Calculated properties

| Formula | Symmetry | System | Theory | Remark | Result |
|---|---|---|---|---|---|
| a shorted capacitor of polar (Pca21) Hf0.5Zr0.5O2 (111) between Re(0001) electrodes | - | 6 cation planes thick, ordered alloy, hcp Re strained to fit the film, abrupt single-domain model, polarization counted from cubic fluorite | r²SCAN+rVV10 | not checked against measurements | out-of-plane electric field E_film (negative if opposed to the polarization P) 1.1 MV/cm |
| rutile SnO2 | - | molybdenum at the tin position, charge +1, spin 1/2, about D2h symmetry, nucleus: O with 1 Mo at 1.95 Å and 2 Sn at 2.15 Å, 1.95 Å from the atom with the most spin, mean of 2 alike | r²SCAN on HSE06 geometries | in a test radical the isotropic part was over 25% off the all-electron value | isotropic hyperfine parameter a for ¹⁷O 2.67 MHz; A_dip(¹⁷O) (A∥ = A_iso + 2A_dip) 1.51 MHz |
| AlN, layered hexagonal, buckling suppressed by constraint, Hf dopant on 6.25% and compensating V_cation on 2.08% of cation sites | - | film constrained in plane to the (0001) net of the wurtzite phase, equibiaxial strain 0%, alloy modeled by one Al44Hf3N48 SQS | DFT (LDA) | not checked against measurements | lattice constant a 3.123 angstrom; cell parameter c 4.431 angstrom |
| InAl3P4 | P-43m | Fe on In's site, an ordered alloy | DFT (r2SCAN) | - | minimum Fe–P interatomic distance in charge state 0 2.36 angstrom; displacement of Fe from the lattice site in charge state 0 0.01 angstrom; minimum Fe–P interatomic distance in charge state -1 2.36 angstrom; displacement of Fe from the lattice site in charge state -1 0.00 angstrom |
| (Zn, Sb) co-doped rutile TiO2 with 2 Zn and 4 Sb on Ti sites in 12 formula units | - | lowest arrangement found, stress-free, space group Cmmm, the ideal rutile cell's axes a ≤ b | r²SCAN+rVV10 | not checked against measurements | a 4.624 angstrom; cell parameter along the b axis 4.624 angstrom; unit-cell edge length c 3.042 angstrom; volume per formula unit 32.53 Å^3 |
| hafnium zirconium oxide HfZrO4 | Pc, no. 7 | lanthanum–hydrogen defect pair (La_{Zr}–H_{i}), polar orthorhombic phase, alternating Hf/Zr (001) layers, charge state -2 | DFT (r2SCAN) | - | Q_O (Bader, single atom at r = 2.0 Å from the defect centre) -1.32 e; Q_O (Bader, single atom at r = 2.1 Å from the defect centre) -1.30 e; ⟨q_Bader⟩ over 2 O atoms at 2.4 Å from the defect centre -1.32 e; Q_Zr (Bader, single atom at r = 2.6 Å from the defect centre) 2.61 e; Q_Hf (Bader, single atom at r = 2.6 Å from the defect centre) 2.59 e; Q_O (Bader, single atom at r = 2.9 Å from the defect centre) -1.33 e |
| tetragonal GeO2 | - | nickel at the germanium position, total spin moment of 1 μB in the -1 charge state and 2 μB in the -2 charge state | hybrid DFT (HSE06) | - | ε(-1/-2) − Ev 2.20 eV; Ec − ε(-1/-2) 1.57 eV |
| Cu3Sn intermetallic | Pmmn, no. 59 | cleavage along the (100) plane, D0ₐ type, lattice setting b < c < a, cleaved between planes spaced 1.35 Å, mixed Cu-Sn termination on one face and pure Cu on the other | DFT (r2SCAN) | - | decohesion energy without relaxation at a separation of 1.4 Å beyond the equilibrium interplanar spacing 1.755 J m⁻²; decohesion energy without relaxation at a separation of 1.9 Å beyond the equilibrium interplanar spacing 2.156 J m⁻²; decohesion energy without relaxation at a separation of 2.6 Å beyond the equilibrium interplanar spacing 2.510 J m⁻²; decohesion energy without relaxation at a separation of 3.6 Å beyond the equilibrium interplanar spacing 2.634 J m⁻²; ideal work of separation (rigid, fully separated) 2.665 J m⁻² |
| PtAl2 intermetallic | Fm-3m, no. 225 | V_Al–B complex, B neighbouring 3 Pt and 3 Al, vacancy creation included, B dissolved from rhombohedral α-B, Al removed to its elemental phase | PBEsol on rescaled r²SCAN geometries | not checked against measurements | heat of solution without zero-point correction 2.73 eV |
| the aqueous cleavage of the Hf-N bond of HfF3-NHHf(OH)3 (a cluster model of the oxidised surface of a nitride of Hf) by HCl | - | 3 further explicit waters, etchant at 1 mol/L, its parts already together, a path on which the metal first binds the new group | r²SCAN-D4/SMD//B3LYP-D4 | this method missed its lab check; the change with temperature is unreliable; the metal has fewer neighbors than in many solids, so may react far more easily than its film; the metal may hold too few waters; ωB97M-V's barriers on metals are below measured ones; forms with a further bridge, which can be much lower, were left out | base-10 logarithm of the per-bond Eyring rate in s⁻¹ at 80 °C and a pre-associated etchant concentration of 1 mol L⁻¹ 3.7 |
| a-In-Zn-O (cation ratio In:Zn = 1:5) | - | O atom (bonded to 1 In and 3 Zn; 2.59 Å from the defect) at interstitial H (charge -1; as H on metal; nearest metals In at 1.8 Å, Zn at 1.8 Å, Zn at 2.8 Å, Zn at 2.9 Å and Zn at 3.0 Å) | DFT (r2SCAN) | such values missed their lab check; a learned potential made the glass; usually not the lowest form at this charge | C_Q(¹⁷O) -1.99 MHz; quadrupole asymmetry parameter η 0.75 |
| zirconium nitride ZrN | Fm-3m, no. 225 | magnesium at the zirconium position | RPBE on r²SCAN geometries | not checked against measurements | defect formation energy of dissolved Mg, chemical potentials fixed by bulk Mg and bulk Zr 1.24 eV |
| α-cristobalite SiO2(101) with a single-silanol density of 4.9 nm⁻² | - | band of the rock of CH3 bonded to Si (mixed with the antisymmetric Si-C stretch of CH3 bonded to Si; motion of the slab's own bonds; the 3rd highest in wavenumber of 3 such; 2 modes per cell) at the reacting site before the step O-SiMe3* + ZrCp(NMe2)3 → O-Zr(C5H5)(NMe2)2* + SiMe3(NMe2) (earlier: SiMe3(NMe2) binds at O-H and loses NMe2 as HNMe2), in-plane cell area of 1.6 nm² | DFT (PBEsol) | not checked against measurements; less sure, as it couples to atoms that were held; rough, from few k-points | integrated IR absorption intensity per cell, summed over both in-plane polarisations 6.3 km/mol |
| magnesium oxide MgO | Fm-3m, no. 225 | sodium–vacancy defect pair (Na_{Mg}–V_{O}), charge 0, spin 1/2, about C4v symmetry, nucleus: O with 6 Mg at 2.09 to 2.11 Å, 6.33 Å from the atom with the most spin, mean of 4 alike | hybrid DFT (HSE06) | - | principal component of A(¹⁷O) with the smallest absolute value -1.07 MHz; ¹⁷O A-tensor eigenvalue of intermediate magnitude -1.10 MHz; largest-magnitude principal value of the ¹⁷O hyperfine tensor -1.46 MHz; core contribution to the ¹⁷O Fermi contact term 0.04 MHz |
| atomic H on RhSi(011) (MnP prototype, axes b < a < c, Si-terminated) precovered with 8.8 Cl per square nanometre | - | in-plane cell area 1.58 nm² | rev-vdW-DF2 | this method missed its lab check on clean surfaces | formation energy w.r.t. H2 gas -0.35 eV; adsorption energy relative to that on the clean surface (positive = destabilized) -0.06 eV |
| pristine (0001) facet of Co | - | ordered monolayer of the carboxylic acid C12H25NO2 (R-COOH → RCOO* + ½ H2, R = 11-aminoundecyl) | rev-vdW-DF2 | not checked against measurements; a small difference, which magnifies errors | reaction energy per additional molecule as coverage goes from 3.81 to 4.76 nm⁻² (negative if favourable) -2.1 eV; reaction energy per additional molecule as coverage goes from 4.76 to 5.44 nm⁻² (negative if favourable) -1.7 eV |
| (001)-oriented polar orthorhombic Hf0.5Zr0.5O2 (space group Pca2_1) between short-circuited vanadium-terminated VN(111) electrodes | - | 8 cation planes thick, ordered alloy, rock-salt VN strained to fit the film, abrupt single-domain model, polarization counted from cubic fluorite, polarized from bottom to top, with one O moved from the film's outermost layer into the electrode at the bottom interface, one per 79 Å², neutral cell | r²SCAN+rVV10 | not checked against measurements; an electrode reconstructed; the defect may be spread over several sites | distance from the moved O to the nearest O (after relaxation) 2.74 Å; equilibrium distance from the moved O to the nearest N 2.82 angstrom |
| oxidative-addition intermediate for RhCl3(g) + N2H4(g) → Rh(NH2)2Cl3(g) | - | singlet, with both the reactant and the product bonds | r²SCAN-D4//ωB97X-D3(BJ) | not checked against measurements; a ground state's spin is unsure | H(298 K) − ΣH(free reactants, 298 K) -193.8 kJ/mol |
| a-In–Ga–Zn–O with cation ratio In:Ga:Zn = 2:1:3 | - | O atom (neighbours In at 2.04 Å (which has 4 O), In at 2.13 Å (5 O), In at 2.18 Å (6 O)), sample 3, generated by quenching, no defect introduced, smeared by 1 eV, energy axis anchored to the peak position measured for ZnO | r²SCAN with a full core hole | such values missed their lab check; a learned potential made the glass | photon energy at which the O K-edge absorption cross section first reaches 0.25 Mb 530.87 eV; O K-edge XAS centroid (528–548 eV) 538.00 eV; E_peak (O K-edge XAS, peak 1 of 3) 532.1 eV; energy of the 2nd of 3 peaks in the O K-edge XANES 534.6 eV; O K-edge absorption peak energy (3rd of 3 peaks) 537.9 eV |
| Ge–Si bond oxidation reaction between GeH(SiH3)(OH)-SiH3 (cluster representation of SiGe) and the aqueous H2O2/HCl system | - | nonconcerted oxidation, 3 additional explicit H₂O, 1 M preformed etchant complex | PBE0-D3(BJ)/SMD//B3LYP-D4 | this method missed its lab check | Gibbs free energy of the product complex relative to the separated reactants at 25 °C -429.3 kJ/mol |
| sphalerite-type AlN with Be and Sn occupying 4.17% and 4.17% of the cation sublattice, respectively | - | zero external stress, random alloy modelled by one Al44Be2Sn2N48 SQS | DFT (LDA) | the same calculation in HSE06 missed its lab check | calculated band gap (counting any defect levels) 2.67 eV |
| elementary step HCHO* → CH2* + O* on the Rh(111) surface precovered by 2.5 Me-amd nm⁻² | - | 1.57 nm² cell, Me-amd: N,N'-dimethylacetamidinate | r²SCAN+rVV10//rev-vdW-DF2 | not checked against measurements; the slab's lower magnetic state isn't used | reaction energy at infinite separation of the adsorbed species -0.31 eV |
| [MoO(SO4)(OH)(H2O)3] in aqueous solution | - | distorted octahedral, doublet, ligand bound by 1 sulfuryl O; ligand, in any protonation state: sulfate | B3LYP-D4/C-PCM with no outer waters | - | length of the O–H bond to the most positive H atom 0.974 angstrom; zero point energy EZP 287.9 kJ/mol; molybdenum coordination number (CN) 6 |
| interstitial H near the interface of nitrided SiO2 on Si(110) | - | 5.1 Å deep in the amorphous SiO2 measured from interface #2, number of bonds: 1 to O for charge +1 e, 1 to Si for charge -1 e | TASK | one site in one model; one charge is only metastable; its depth differs with its charge; the same calculation in HSE06 missed its lab check | thermodynamic transition level ε(+1/0) relative to the Si valence band maximum 1.17 eV; thermodynamic transition level ε(0/-1) relative to the Si valence band maximum -0.50 eV |
| gaseous Ru(dmae)2 | - | name: bis(2-dimethylaminoethoxo)ruthenium | binary-encounter-Bethe (BEB) theory on G0W0 levels//ωB97X-D3(BJ) | not checked against measurements; a ground state's spin is unsure | total ionisation cross section σ_ion for 8 eV electrons 0.735 Å²; total ionisation cross section σ_ion for 10 eV electrons 2.29 Å²; total ionisation cross section σ_ion for 12 eV electrons 4.44 Å²; total ionisation cross section σ_ion for 15 eV electrons 8.63 Å²; total ionisation cross section σ_ion for 20 eV electrons 17.1 Å²; total ionisation cross section σ_ion for 30 eV electrons 29.3 Å² |
| a-In–Ga–Zn–O with cation ratio In:Ga:Zn = 3:2:1 | - | O atom (bonded to 3 In; 3.87 Å from the defect) at interstitial H (charge -1; as H on metal; nearest metals Zn at 1.7 Å, Zn at 1.8 Å, Ga at 3.1 Å, Zn at 3.1 Å and Ga at 3.2 Å) | DFT (r2SCAN) | such values missed their lab check; a learned potential made the glass; usually not the lowest form at this charge | C_Q(¹⁷O) 5.75 MHz; quadrupole asymmetry parameter η 0.39 |
| monoclinic HfO2 | P2_1/c, no. 14 | lutetium–scandium defect pair (Lu_{Hf}–Sc_{Hf}), charge -1, spin 1/2, about C1 symmetry, nucleus: O with 2 Hf at 2.03 to 2.12 Å and 1 Sc at 2.06 Å, 2.73 Å from the atom with the most spin | r²SCAN on HSE06 geometries | this charge is never the stable one; in a test radical the isotropic part was over 25% off the all-electron value | isotropic hyperfine parameter a for ¹⁷O -15.1 MHz; A_dip(¹⁷O) (A∥ = A_iso + 2A_dip) -13.7 MHz |
| Si(100)-(2×1), with one OH and one H on each dimer, and every OH on the same side of the row | - | band of the antisymmetric deformation of CH3 bonded to Si (6 modes per cell) at the reacting site after the step O-H* + SiMe3(NMe2) → O-SiMe3* + HNMe2, 1.2 nm² cell | rev-vdW-DF2 | not checked against measurements; the product may have lower forms | IIR per cell (E ⊥ surface) 6.4 km/mol |
| pristine Mo(110) slab | - | band of the Mo-F stretch of F bonded to Mo and W (4 modes per cell) at the reacting site before the step WF5* → WF4* + F* (earlier: WF6 dissociates at its bond to F), in-plane cell area of 1.1 nm² | rev-vdW-DF2 | such values missed their lab check in r2SCAN+rVV10 | mean harmonic wavenumber weighted by IR intensity 337 cm-1 |
| the reaction Hf(N(CH3)2)(Cp)* → Hf(N(CH3)2)* + (Cp)* on Hf/N-terminated HfN(100) | - | - | r²SCAN+rVV10//rev-vdW-DF2 | this method puts whole depositions too far uphill | reaction energy at infinite separation of the adsorbed species 1.30 eV |
| vacant O site near the amorphous Al2O3/monolayer MoS2 interface | - | z = 6.3 Å into a-Al2O3 (z = 0 at interface 2), bonding neighbors: 3 Al | HISS | one site in one model; one charge is only metastable; includes a wider rearrangement of the stack; not converged with the cell's size; an unsure charge correction; a lower structure may be missing; the same calculation in HSE06 missed its lab check | Et − EV (+2/+1, ML MoS2) 4.95 eV |
| romarchite (SnO) | - | vacancy–hydrogen defect pair (V_{O}–H_{i}), charge +1, atom: Sn with 3 O at 2.16 to 2.20 Å, 2.3 Å from the defect | HSE06 ΔSCF on r²SCAN geometries | such values missed their lab check, which had only other elements; the H fills the vacancy | ΔBE(Sn 3d) vs. defect-free bulk 0.21 eV |